DFT results

DFT-PBEsol predicts that a neutral tin-site vacancy (VSn) in SnTiBa2O6 (Amm2, #38) (40-atom cell) has a net μ_spin per cell of 4 μ_B and a largest local magnetic moment (spin contribution) of 0.295 μ_B.